We ran RPBE ΔSCF on r²SCAN+rVV10 geometries on a Ru atom (bonded to 10 C) of intact adsorbed (benzene)(1,3-cyclohexadiene)ruthenium on Ru(0001) with a quarter monolayer of atomic oxygen adsorbed at hcp hollows in a (2×2) arrangement (surface coverage 0.99 nm⁻²) (remark: its lab check passed, but had no case like this; less sure for a transition metal in a compound) and found that its BE(Ru 3d5/2) relative to the Fermi edge with single-line experimental calibration is 279.98 eV and its XPS chemical shift of Ru 3d5/2 from the substrate component is -0.02 eV.

When a surface Ru atom (bonded to 6 Al and 4 Ru, and to C and Si of the adsorbate; 0.2 Å above the adsorbate-free surface's top heavy atom) beside reacted SiMe3Cl (split into C2H6Si (on Ru), CH3 (on Ru) and Cl (on Al and Ru)) on bare RuAl(110) surface (surface coverage 1.00 nm⁻²) is calculated with r²SCAN ΔSCF on r²SCAN+rVV10 geometries (remark: its lab check passed, but had no case like this; its calibration, in a metal, may not carry over; other products may be lower), the BE(Ru 3d5/2) relative to the Fermi edge with single-line experimental calibration is 279.13 eV.